Within DFT-PBEsol, Ta6Ag3Au intermetallic in Amm2 is found to have a calculated band-gap energy of 0.0 eV. Hf2HgI2Br2 in C2/m was studied in HISS, where its calculated minimum vertical band gap equals 1.483 eV and its direction-averaged hole mass mh (harmonic mean) equals 0.965 m₀. ordered Mg0.25Cd0.25Zn0.5S in P-42m (-2% biaxial strain in the (001) plane) was studied in PBEsol+D3(BJ), where its total energy per atom referenced to zero strain equals 3.876 meV per atom and its mean biaxial stress (tension positive) equals -1.452 GPa. Within PET-OMat-S (machine-learned potential), the lithium calcium iodide Li2CaI4 in C2/m is found to have a VRH shear modulus G of 5.41 GPa, a Young's modulus (Voigt–Reuss–Hill average) of 13.88 GPa, a Hill-averaged Poisson ratio of 0.284, a longitudinal sound velocity vl (polycrystalline) of 2.257 km s⁻¹, a transverse acoustic velocity vT in polycrystalline form of 1.240 km s⁻¹ and a θD from elastic constants of 122.5 K.